Simulation summary

Within r2SCAN+rVV10 shifted to the HSE06 gap, NpLi$_{2}$KI$_{6}$ (R3) is found to have a lowest photon energy with direct absorption coefficient α$_{dir}$ ≥ 1 μm⁻¹ of 4.58 eV, a calculated onset energy in excess of the band gap E$_{g}$ of 1.00 eV, a lowest photon energy with direct absorption coefficient α$_{dir}$ ≥ 10 μm⁻¹ of 4.71 eV, an α$_{dir}$(589 nm) of 0.00 per μm and an ideal solar conversion efficiency of a 0.5 micron thick PV cell without phonon-assisted absorption of 0.3 %.

K3SnIrCl8 (Pmn21) was studied in r2SCAN+rVV10 shifted to the HSE06 gap, where its lowest photon energy with direct absorption coefficient α$_{dir}$ ≥ 1 μm⁻¹ equals 3.30 eV, its calculated onset energy in excess of the band gap E$_{g}$ equals 0.23 eV, its lowest photon energy with direct absorption coefficient α$_{dir}$ ≥ 10 μm⁻¹ equals 4.52 eV, its α$_{dir}$(589 nm) equals 0.00 per μm and its ideal solar conversion efficiency of a 0.5 micron thick PV cell without phonon-assisted absorption equals 1.6 %.

Within r2SCAN+rVV10 shifted to the HSE06 gap, Ni(NH$_{3}$)$_{4}$(SCN)$_{2}$ (C2/m) is found to have a lowest photon energy with direct absorption coefficient α$_{dir}$ ≥ 1 μm⁻¹ of 5.32 eV, a calculated onset energy in excess of the band gap E$_{g}$ of 0.22 eV, a lowest photon energy with direct absorption coefficient α$_{dir}$ ≥ 10 μm⁻¹ of 6.15 eV, an α$_{dir}$(589 nm) of 0.00 per μm and an ideal solar conversion efficiency of a 0.5 micron thick PV cell without phonon-assisted absorption of 0.0 %.

Na3Cu(NO3)(P2O7)·3H2O (P21/m) was studied in r2SCAN shifted to the HSE06 gap, where its lowest photon energy with direct absorption coefficient α$_{dir}$ ≥ 1 μm⁻¹ equals 4.52 eV, its calculated onset energy in excess of the band gap E$_{g}$ equals 0.01 eV, its lowest photon energy with direct absorption coefficient α$_{dir}$ ≥ 10 μm⁻¹ equals 4.55 eV, its α$_{dir}$(589 nm) equals 0.00 per μm and its ideal solar conversion efficiency of a 0.5 micron thick PV cell without phonon-assisted absorption equals 0.0 %.

CsRb2PbBr5 (Immm) was studied in r2SCAN+rVV10 shifted to the HSE06 gap, where its lowest photon energy with direct absorption coefficient α$_{dir}$ ≥ 1 μm⁻¹ equals 3.47 eV, its calculated onset energy in excess of the band gap E$_{g}$ equals 0.09 eV, its lowest photon energy with direct absorption coefficient α$_{dir}$ ≥ 10 μm⁻¹ equals 3.47 eV, its α$_{dir}$(589 nm) equals 0.00 per μm and its ideal solar conversion efficiency of a 0.5 micron thick PV cell without phonon-assisted absorption equals 1.4 %.

Within r2SCAN+U shifted to the HSE06 gap, Mn$_{4}$B$_{2}$S$_{6}$O$_{25}$ (P$\bar{3}$) is found to have a lowest photon energy with direct absorption coefficient α$_{dir}$ ≥ 1 μm⁻¹ of 6.70 eV, a calculated onset energy in excess of the band gap E$_{g}$ of 0.10 eV, a lowest photon energy with direct absorption coefficient α$_{dir}$ ≥ 10 μm⁻¹ of 8.00 eV, an α$_{dir}$(589 nm) of 0.00 per μm and an ideal solar conversion efficiency of a 0.5 micron thick PV cell without phonon-assisted absorption of 0.0 %.

Within r2SCAN shifted to the HSE06 gap, Pb$_{2}$O$_{5}$S (C2/m) is found to have a lowest photon energy with direct absorption coefficient α$_{dir}$ ≥ 1 μm⁻¹ of 4.58 eV, a calculated onset energy in excess of the band gap E$_{g}$ of 0.28 eV, a lowest photon energy with direct absorption coefficient α$_{dir}$ ≥ 10 μm⁻¹ of 5.38 eV, an α$_{dir}$(589 nm) of 0.00 per μm and an ideal solar conversion efficiency of a 0.5 micron thick PV cell without phonon-assisted absorption of 0.0 %.

Within r2SCAN shifted to the HSE06 gap, Tb$_{2}$O$_{2}$Se (P$\bar{3}$m1) (remark: 4f levels left out) is found to have a lowest photon energy with direct absorption coefficient α$_{dir}$ ≥ 1 μm⁻¹ of 4.12 eV, a calculated onset energy in excess of the band gap E$_{g}$ of 0.99 eV, a lowest photon energy with direct absorption coefficient α$_{dir}$ ≥ 10 μm⁻¹ of 4.81 eV, an α$_{dir}$(589 nm) of 0.00 per μm and an ideal solar conversion efficiency of a 0.5 micron thick PV cell without phonon-assisted absorption of 0.1 %.